{"compound": "InGaAs2", "space_group": "I-42d", "method": "r²SCAN+rVV10", "a-axis thermal pressure coefficient at 300 K [MPa/K]": 1.2, "thermal pressure coefficient along the b axis at 300 K [MPa/K]": 1.2, "thermal pressure coefficient along the c axis at 300 K [MPa/K]": 1.1}
{"compound": "Ba1 O5 Y2 Zn1", "space_group": "#62", "method": "r2SCAN", "a-axis thermal pressure coefficient at 300 K [MPa/K]": 4.8, "thermal pressure coefficient along the b axis at 300 K [MPa/K]": 4.8, "thermal pressure coefficient along the c axis at 300 K [MPa/K]": 4.0}
{"compound": "Al4 C6 Zr3", "space_group": "#166", "method": "r2SCAN", "a-axis thermal pressure coefficient at 300 K [MPa/K]": 3.2, "thermal pressure coefficient along the b axis at 300 K [MPa/K]": 3.2, "thermal pressure coefficient along the c axis at 300 K [MPa/K]": 3.9}
{"compound": "β-CoSO₄", "method": "r²SCAN+U", "a-axis thermal pressure coefficient at 300 K [MPa/K]": 2.6, "thermal pressure coefficient along the b axis at 300 K [MPa/K]": 3.6, "thermal pressure coefficient along the c axis at 300 K [MPa/K]": 2.3}
{"compound": "In2 Ir1 Sr1", "space_group": "#63", "method": "r2SCAN", "a-axis thermal pressure coefficient at 300 K [MPa/K]": 2.5, "thermal pressure coefficient along the b axis at 300 K [MPa/K]": 2.1, "thermal pressure coefficient along the c axis at 300 K [MPa/K]": 2.6}
{"compound": "B4 Mn3", "space_group": "#71", "method": "r2SCAN", "a-axis thermal pressure coefficient at 300 K [MPa/K]": 5.1, "thermal pressure coefficient along the b axis at 300 K [MPa/K]": 4.9, "thermal pressure coefficient along the c axis at 300 K [MPa/K]": 4.8}
{"compound": "tialite (Al₂TiO₅)", "method": "r2SCAN", "a-axis thermal pressure coefficient at 300 K [MPa/K]": 2.1, "thermal pressure coefficient along the b axis at 300 K [MPa/K]": 3.6, "thermal pressure coefficient along the c axis at 300 K [MPa/K]": 5.2}
{"compound": "Gd2 O5 Zr1", "space_group": "#63", "method": "r2SCAN", "a-axis thermal pressure coefficient at 300 K [MPa/K]": 1.9, "thermal pressure coefficient along the b axis at 300 K [MPa/K]": 1.6, "thermal pressure coefficient along the c axis at 300 K [MPa/K]": 1.9}
{"compound": "Ba3 Mn1 Nb2 O9", "space_group": "#164", "method": "r²SCAN+U", "a-axis thermal pressure coefficient at 300 K [MPa/K]": 4.2, "thermal pressure coefficient along the b axis at 300 K [MPa/K]": 4.2, "thermal pressure coefficient along the c axis at 300 K [MPa/K]": 4.0}
{"compound": "SrSc2S4", "space_group": "Pnma", "method": "r2SCAN", "a-axis thermal pressure coefficient at 300 K [MPa/K]": 2.5, "thermal pressure coefficient along the b axis at 300 K [MPa/K]": 2.5, "thermal pressure coefficient along the c axis at 300 K [MPa/K]": 2.4}
{"compound": "15R-ZnS", "space_group": "#160", "method": "r2SCAN", "a-axis thermal pressure coefficient at 300 K [MPa/K]": 1.6, "thermal pressure coefficient along the b axis at 300 K [MPa/K]": 1.6, "thermal pressure coefficient along the c axis at 300 K [MPa/K]": 1.6}
{"compound": "2H-MoTe₂", "space_group": "#194", "method": "r²SCAN+rVV10", "a-axis thermal pressure coefficient at 300 K [MPa/K]": 1.3, "thermal pressure coefficient along the b axis at 300 K [MPa/K]": 1.3, "thermal pressure coefficient along the c axis at 300 K [MPa/K]": 0.61}